DFT results

1. Os deposited on AlGaSb$_{2}$(001): r2SCAN with HSE06 band edges (remark: this method failed a lab check: a barrier's change between two contacts on one III–V crystal; this method failed a lab check: a barrier's change between two nitrides or other such compounds on Si or Ge) Schottky barrier Φ$_{n}$ 0.485 eV, Schottky barrier Φ$_{p}$ 0.363 eV
2. WSSe monolayer (Se side down) contacted by TiS$_{2}$: r2SCAN+rVV10 with HSE06 band edges (remark: this method failed a lab check: a barrier's change between two contacts, against spectra) Schottky barrier Φ$_{n}$ 1.97 eV, Schottky barrier Φ$_{p}$ -0.0380 eV
3. Fm$\bar{3}$m LaS(100)/Pnnm FeP$_{2}$(101): r2SCAN+rVV10 with HSE06 band edges (remark: this method failed a lab check: a barrier's change between two metals on one substrate) Schottky barrier Φ$_{n}$ 0.905 eV, Schottky barrier Φ$_{p}$ 0.709 eV
4. R3m NiS(02$\bar{2}$1)/P4$_{2}$/nmc ZrO$_{2}$(001): r2SCAN+rVV10 with HSE06 band edges (remark: this method failed a lab check: a barrier's change between two metals on one substrate) Schottky barrier Φ$_{n}$ 1.74 eV, Schottky barrier Φ$_{p}$ 3.95 eV
5. HfSe$_{2}$ monolayer contacted by Hf(10$\bar{1}$0): r2SCAN+rVV10 with HSE06 band edges (remark: this method failed a lab check: a barrier's change between two contacts, against spectra) Schottky barrier Φ$_{n}$ 0.190 eV, Schottky barrier Φ$_{p}$ 0.946 eV
6. Fm$\bar{3}$m Al(100)/P2/c GdTaO$_{4}$(010): r2SCAN+rVV10 with HSE06 band edges (remark: this method failed a lab check: a barrier's change between two metals on one substrate; 4f levels left out) Schottky barrier Φ$_{n}$ 0.516 eV, Schottky barrier Φ$_{p}$ 5.09 eV
7. monolayer WS2 on Os(0001): r2SCAN+rVV10 with HSE06 band edges (remark: this method failed a lab check: a barrier's change between two contacts, against spectra) Schottky barrier Φ$_{n}$ 0.688 eV, Schottky barrier Φ$_{p}$ 1.38 eV
8. Pm$\bar{3}$m Ni$_{3}$Si(111)/R$\bar{3}$m RbDyS$_{2}$(0001): r2SCAN+rVV10 with HSE06 band edges (remark: this method failed a lab check: a barrier's change between two metals on one substrate; 4f levels left out) Schottky barrier Φ$_{n}$ 2.87 eV, Schottky barrier Φ$_{p}$ 0.267 eV